Calculated properties

LDA run on polar orthorhombic HfO2 (S.G. 29, Pca21), 3.12% O site vacancies, uncompensated, single-domain (001)-oriented film, +2% biaxial strain, Hf32O62 supercell, axis 1 along the long axis, axis 3 along the polarization referenced to fluorite (remark: not checked against measurements) finished: elastic constant C44 = 92 GPa, elastic constant C55 = 90 GPa, elastic constant C66 = 125 GPa
LDA run on Pca2₁ HfO2 with Gd on 3.12% and Nb on 3.12% of the cation sites, 0 GPa, Hf30GdNbO64 quasirandom supercell, single configuration, single domain, 1-axis on the long axis, 3-axis on the polarization vector as defined from cubic fluorite (remark: not checked against measurements) finished: elastic constant C44 = 94 GPa, elastic constant C55 = 99 GPa, elastic constant C66 = 141 GPa